Computed values

NaBrF6 [R-3m] by DFT-LDA (remark: without LO-TO splitting) → ω_max(Γ) 585 cm^-1
Cs2 F6 Pb1 [Fm-3m, no. 225] by r2SCAN meta-GGA (remark: without LO-TO splitting) → ω_max(Γ) 505 cm^-1
Ir1 O6 Sr2 Ti1 [C2/m, no. 12] by GGA-PBEsol (remark: without LO-TO splitting) → ω_max(Γ) 810 cm^-1
Nb2 S7 Se1 Sn2 [P3m1, no. 156] by rVV10 (remark: without LO-TO splitting) → ω_max(Γ) 355 cm^-1
Co4 Pd1 Pt2 [R3m, no. 160] by EAM (force field) (remark: without LO-TO splitting) → ω_max(Γ) 293 cm^-1
Mg2 Mn4 S1 Se4 Te1 [Cm, no. 8] by PET-OMat-S (machine-learned potential) (remark: without LO-TO splitting) → ω_max(Γ) 306 cm^-1
Cu1 Ga1 Mg1 Pt1 [F-43m, no. 216] by MACE-MPA-0 (machine-learned potential) (remark: without LO-TO splitting) → ω_max(Γ) 273 cm^-1
Mg2 Pb1 Sn2 Te5 [I4mm, no. 107] by PET-OMat-S (machine-learned potential) (remark: without LO-TO splitting) → ω_max(Γ) 204 cm^-1
B1 Os6 Si2 [P-62m, no. 189] by GGA-PBEsol (remark: without LO-TO splitting) → ω_max(Γ) 655 cm^-1
Ag1 Sb1 Zr1 [Pnma, no. 62] by r2SCAN meta-GGA (remark: without LO-TO splitting) → ω_max(Γ) 190 cm^-1
UTi2 [Fd-3m] by SevenNet-0 (machine-learned potential) (remark: without LO-TO splitting) → ω_max(Γ) 212 cm^-1
Rb3 Ta1 Te4 [I-43m, no. 217] by GGA-PBEsol (remark: without LO-TO splitting) → ω_max(Γ) 209 cm^-1
Cd1 Pb4 S5 [I4/mmm, no. 139] by GGA-PBEsol (remark: without LO-TO splitting) → ω_max(Γ) 278 cm^-1
N2 Rb1 V1 [Fd-3m, no. 227] by DFT-LDA (remark: without LO-TO splitting) → ω_max(Γ) 1113 cm^-1
Hf1 S8 Ti3 [C2/m, no. 12] by GFN1-xTB (tight binding) (remark: without LO-TO splitting) → ω_max(Γ) 363 cm^-1
Mg3HgS4 [Pmm2] by PET-OMat-S (machine-learned potential) (remark: without LO-TO splitting) → ω_max(Γ) 344 cm^-1
Rb3NbCO8 [Cm] by PET-MAD-S 1.6 (machine-learned potential) (remark: without LO-TO splitting) → ω_max(Γ) 1568 cm^-1
Cu15 Ni1 [P-6m2, no. 187] by GGA-PBEsol (remark: without LO-TO splitting) → ω_max(Γ) 264 cm^-1
Fe2Co2Si [R-3m] by GGA-PBEsol (remark: without LO-TO splitting) → ω_max(Γ) 356 cm^-1
Bi3 Sb2 Se2 [C2/m, no. 12] by PET-OMAD-S (machine-learned potential) (remark: without LO-TO splitting) → ω_max(Γ) 156 cm^-1
C2 Cd1 Si1 Ti4 [P-6m2, no. 187] by GGA-PBEsol (remark: without LO-TO splitting) → ω_max(Γ) 652 cm^-1
Ni4Al5 [P-1] by MACE-MPA-0 (machine-learned potential) (remark: without LO-TO splitting) → ω_max(Γ) 416 cm^-1
Cd1 Pb2 S4 Sn1 [R-3m, no. 166] by GGA-PBEsol (remark: without LO-TO splitting) → ω_max(Γ) 241 cm^-1
Ag3 Ca3 P2 Sb1 [P-6, no. 174] by PET-MAD-S 1.6 (machine-learned potential) (remark: without LO-TO splitting) → ω_max(Γ) 241 cm^-1